Simulation summary

r²SCAN run on HfPt2Cu (space group Pmmn), (001) surface, 9.6 Å film finished: D(E) averaged from about 0.2 eV below to about 0.2 eV above EF = 0.337 states/eV per atom